Simulation summary

the gas-phase reaction Ru(PhEt)(chd) → Ru(chd) + PhEt (PhEt: ethylbenzene, chd: 1,3-cyclohexadiene) was studied in r2SCAN-D4//PBE0-D3(BJ) (remark: not checked against measurements), where its reaction enthalpy at 298 K equals 311.9 kJ/mol. gaseous GaH3(C2H4)⁺ (doublet, rearranged, cation of: (ethylene)trihydridogallium) was studied in ωB97X-D3(BJ), where its zero-point energy equals 2.072 eV. Within HSE06-D3(BJ)//r2SCAN+rVV10 with a ωB97M-V cluster correction, the etch step (*Si)3Si(CH3) + HCl(g) → (*Si)2SiCl(CH3) + *SiH (HCl breaking the Si-Si back bond) on CH3/Si(111) at 1 ML coverage (one CH3 on every topmost Si) (in-plane cell area of 1.15 nm²) (remark: not checked against measurements) is found to have an adsorption energy before reaction (negative if bound) of -0.12 eV and a reaction energy (from the separated reactants to the product) of 0.86 eV. A Zr atom (bonded to 4 Cl, and to O of the surface) of intact adsorbed ZrCl4 on TiN(111), with a full layer of O in the places of the next N, and H on one O in three (coverage 1.08 per nm²) was studied in RPBE ΔSCF on r2SCAN+rVV10 geometries (remark: not checked against measurements; an idealized termination; less sure for a transition metal in a compound), where its core-level Zr 3d5/2 binding-energy shift (relative to Zr bonded to 4 Cl in gaseous ZrCl4, after adding the adsorbate-free surface's work function) equals -4.25 eV. Within RPBE//rev-vdW-DF2, the elementary step SiHI2* → SiHI* + I* on Si-terminated MoSi2(10-11) (hexagonal phase) (remark: not checked against measurements; the surface itself rearranges; an adsorbate has partly split) is found to have a reaction energy (each species adsorbed separately) of -0.60 eV. The Si_Hf–Va_O complex in monoclinic HfO2 (charge +1, spin 1/2, on the O site with 3 Hf at a mean 2.08 Å, about C1 symmetry, nucleus: Si with 4 O at 1.67 to 1.72 Å, part of the defect, 3.33 Å from the atom with the most spin) was studied in DD-PBE0 on HSE06 geometries (remark: this charge is never the stable one; the isotropic part lacks core polarization), where its isotropic ²⁹Si hyperfine coupling a equals 2.08 MHz and its axial ²⁹Si hyperfine coupling b (A∥ = a + 2b) equals -0.40 MHz. A Cl atom (in ClMoO2; bonded to Mo) of the adsorbed product of the step MoO2Cl2 → MoO2Cl* + Cl* on bare Ge(100) in the p(2×2) buckled-dimer reconstruction (adsorbed at a surface density of 0.78 × 10¹⁴ per cm²) was studied in r2SCAN ΔSCF on r2SCAN+rVV10 geometries (remark: its lab check passed, but had no case like this; the product may have lower forms; less sure, as electrons probably drifted into a level that the hole pulls down), where its core-level Cl 2p3/2 binding energy (from the vacuum level of the adsorbate-free surface, calibrated to one measured line) equals 203.47 eV. An O atom (bonded to 1 Ga and 2 Zn; 3.45 Å from the defect) at an O vacancy (charge +2; the missing O was bonded to 1 Ga and 2 Zn; nearest metals Zn at 2.3 Å, Ga at 2.3 Å, Ga at 3.0 Å, Zn at 3.2 Å and Ga at 3.8 Å) in low-density non-crystalline InGaZnO4 (mass density 5.53 g/cm³) was studied in HSE06 on r2SCAN geometries (remark: such values missed their lab check; a learned potential made the glass; includes a lasting rearrangement of the glass; the sign means little, as η is near 1), where its quadrupole coupling C_Q of ¹⁷O equals -5.57 MHz. the reactant-complex minimum on the gas-phase potential energy surface for HfI4 + Si(OSiH3)3 → HfI3 + SiI(OSiH3)3 (doublet; second reactant: a molecular model of an E′ centre, which is a threefold Si with an unpaired electron; surface modeled: silica) was studied in ωB97X-D3(BJ), where its entropy at 298 K and 1 bar relative to the separated reactants equals -216.2 J/(mol K), its Hf-Si distance (additional bond between the two reactants) equals 2.96 Å, its Hf-Si Mayer bond order (additional bond between the two reactants) equals 0.40, its total Hirshfeld charge on the first reactant's atoms equals 0.12 e and its net spin population on the first reactant's atoms equals 0.47. a free-standing (101) film of 8 cation layers cut from polar orthorhombic (Pca21) ZrO2 (polar axis c, with 3 HF taken up on each face per 37 Å² cell) was studied in r2SCAN+rVV10 (remark: not checked against measurements; it may have no barrier to the lower form; only metastable), where its mean bond length in cation layer 1 (counted from the polarization's positive face) equals 2.113 Å, its mean bond length in cation layer 2 (counted from the polarization's positive face) equals 2.151 Å, its mean bond length in cation layer 3 (counted from the polarization's positive face) equals 2.146 Å, its mean bond length in cation layer 4 (counted from the polarization's positive face) equals 2.130 Å, its mean bond length in cation layer 5 (counted from the polarization's positive face) equals 2.138 Å and its mean bond length in cation layer 6 (counted from the polarization's positive face) equals 2.124 Å. interstitial H in amorphous In-Ga-Zn oxide (In:Ga:Zn = 3:1:1) (168-atom sample no. 2) was studied in r²SCAN (remark: a learned potential made the glass; not checked against measurements), where its mean energy over all O sites, relative to the most stable form found (charge +1) equals 0.90 eV and its standard deviation of the energy over all O sites (charge +1) equals 0.40 eV. Within LC-ωPBE-D3(BJ)/SMD//B3LYP-D4, Ge-H oxidation in Ge(GeH3)2(SiH3)-H (SiGe model cluster) by CH3COOOH(aq) (concerted oxidation with 3 additional explicit waters, etchant concentration 1 mol L⁻¹) (remark: this method missed its lab check; the change with temperature is unreliable; B3LYP-D4 and ωB97M-V disagree, so the saddle may be misplaced; ωB97M-V's barriers for Ge and SiGe are far above those from measured etch rates) is found to have a log10 of the Eyring rate per bond in s⁻¹ (80 °C, 1 mol/L of etchant) of -9.1.